| crystal | space group | system | functional | remark | result |
|---|---|---|---|---|---|
| Sb$_{4}$S$_{3}$Te$_{3}$ | - | $\mathrm{Sn_{Sb}}$ (site 2 of 2) in a sheet, 1 in 8 | GGA-PBE | doubtful | substitution energy -0.08 eV |
| M'-yttrium tantalate (010) surface | - | 10.8 Å film | GGA-PBEsol | - | average nearest-neighbor distance ⟨d$_{NN}$⟩ 1.959 Å; film thickness measured between the outermost atomic centers 9.991 Å; smallest interatomic separation 1.845 Å |
| Al4Sb2AsP | P-42m | - | GW (G₀W₀@PBE) | - | calculated band gap 1.22 eV |
| Ga3AlAs4 | P3m1 | neutral Al-on-Ga antisite (site 2 of 3), 32-atom cell, from the pure elements | optB88-vdW | doubtful: it includes the strain energy of another functional's geometry | ΔE$_{f}$ -0.54 eV |
| Sb3GaSe4Te2 | - | Br substituting for Se (site 3 of 4) in a sheet, 1 in 8 | GGA-PBEsol | - | calculated width of the largest electronic gap close to E$_{F}$ 0.256 eV; calculated ε(lowest unoccupied) − ε(highest occupied) 0.000 eV |
| rhombohedral titanium nickel silicide (TiNiSi$_{4}$) | R$\bar{3}$m | - | GGA-PBEsol | - | lattice constant a 3.642 Å; unit cell dimension c 22.64 Å |
| monoclinic SnGeS$_{4}$ | P2/m | - | PBE+D3 | - | calculated lowest direct band-gap energy E$_{dir}$ 1.036 eV |
| monoclinic Hg$_{2}$As$_{3}$I | C2/c | - | GGA-PBE | doubtful | ε$_{s}$ 26.8 |